Simulation summary

wurtzite gallium nitride, N-on-Ga antisite (N_Ga), charge +1, spin 1/2, about C3v symmetry, nucleus: Ga with 4 N at 1.87 to 1.96 Å, 3.51 Å from the atom with the most spin, mean of 3 alike by r2SCAN on HSE06 geometries (remark: the isotropic part lacks core polarization; in a test radical the isotropic part was over 25% off the all-electron value) -> isotropic ⁶⁹Ga hyperfine coupling a -31.4 MHz, axial ⁶⁹Ga hyperfine coupling b (A∥ = a + 2b) -0.90 MHz